compound & space group & system & theory & remark & result \\
\hline
(01-12) 3R-AgAlO2 surface & - & - & the study of adsorption in HSE06 (starting from r2SCAN's structures) & at this coverage & E_ad of H using HSE06 0.65 eV \\
CdI2-type PtO2 & - & Si replacing O & r2SCAN+rVV10, against HSE06's band edges & - & donor energy level below the bottom of the conduction band 1.67 eV; acceptor ionization energy 1.30 eV; depth of the deepest CTL from the closest band edge 1.30 eV; peak emission energy E_em of the defect 1.48 eV; classical capture barrier height in the configuration coordinate diagram 3.44 eV \\
Hf2TaC3 & Pnma & - & r2SCAN & - & G 218 GPa; tensile modulus 518 GPa \\
BiAl(BO3)2 & C2 & (11-1) surface & r2SCAN+rVV10 & - & surface energy γ 1.03 J m⁻² \\
InNbO4 & P2/c & - & r2SCAN+rVV10 & - & ρ 6.27 g cm⁻³; E_coh per atom 6.03 eV atom⁻¹ \\
AgCuInGaTe4 & I-4 & neutral Cu vacancy, Cu-rich & r2SCAN & - & defect formation energy 0.24 eV \\
(001) Hf3Se2 surface & I4/mmm & - & r2SCAN & - & E_ads(H) from r2SCAN 0.64 eV \\
Al2BiAs & I-42d & - & r2SCAN+rVV10 & with spin-orbit coupling & energy above the convex hull of competing phases 64 meV per atom \\
Mg4AuHg3 & P4/mmm & - & r2SCAN & - & volume per atom 19.7 A^3/atom \\
TbBi3S6 & P2_1/m & - & HSE06 & 4f levels left out & calculated E_g (direct) 1.99 eV \\
Ag12Zn11AuIn12Se36 & Cm & - & r2SCAN+rVV10 & - & volume per atom 25.8 A^3/atom \\
LiScSe2 & R-3m & - & r2SCAN & - & net spin moment 0.00 μB per atom \\